{"formula": "4H-SiC(000-1):H (one H per top C atom) following adsorption of 2.0 HCl per square nanometre", "case": "0.98 nm² cell", "xc": "r2SCAN+rVV10", "remark": "a rebuilt layer, which a real surface needn't reach; from a provisional projection; on the hexagonally stacked one of this polytype's two terraces", "mean Cl-Si ICOHP (added Cl bonded to 1 Si) [eV]": -6.89, "mean Cl-Si bond order ICOBI (added Cl bonded to 1 Si)": 0.81}